Computed values

At the r2SCAN+rVV10 level, the (100) surface of zinc-blende GaSb (F-43m) shows a surface energy γ of 0.88 J/m2.
At the DFT-r2SCAN level, a (0001)-oriented BiCa2NbO6 surface (#146) shows a surface energy γ of 0.98 J/m2.
At the r2SCAN+rVV10 level, the (10-10) surface of LaSb (P63/mmc) shows a surface energy γ of 0.58 J/m2.
According to DFT-r2SCAN, a (102)-oriented B3Ni4Pt surface (#140) (treated as non-magnetic) (remark: perhaps lowered by a distortion) has a surface energy γ of 1.67 J/m2.
According to DFT-r2SCAN, a (120)-oriented BrPS2Zn4 surface (#31) has a surface energy γ of 0.37 J/m2.
According to DFT-r2SCAN, a (10-12)-oriented Hf3NSi3TaW surface (#188) has a surface energy γ of 2.42 J/m2.
According to DFT-r2SCAN, a (001)-oriented InNZr3 surface (#63) has a surface energy γ of 1.80 J/m2.
According to DFT-r2SCAN, a (010)-oriented AlHg2Pd2 surface (#65) has a surface energy γ of 0.64 J/m2.
According to DFT-r2SCAN, the (10-1) surface of Ba2SrIn2O6 (C2/m) has a surface energy γ of 0.71 J/m2.
According to DFT-r2SCAN, a (0001)-oriented GdLa surface (#194) has a surface energy γ of 0.78 J/m2.
According to DFT-r2SCAN, a (010)-oriented Ge6In14NiS28 surface (#2) has a surface energy γ of 0.30 J/m2.
At the DFT-r2SCAN level, the (213) surface of Mn3Co4Al (I4/mmm) shows a surface energy γ of 2.49 J/m2.
At the DFT-r2SCAN level, a (20-1)-oriented O33Se8Zn8 surface (#1) (remark: may be polar) shows a surface energy γ of 0.40 J/m2.
At the DFT-r2SCAN level, a (012)-oriented B2MnRh surface (#14) shows a surface energy γ of 1.71 J/m2.
According to DFT-r2SCAN, a (101)-oriented Hg5K16Te8 surface (#123) has a surface energy γ of 0.24 J/m2.
At the DFT-r2SCAN level, a (110)-oriented HfNi4Zn surface (#216) (treated as non-magnetic) shows a surface energy γ of 2.30 J/m2.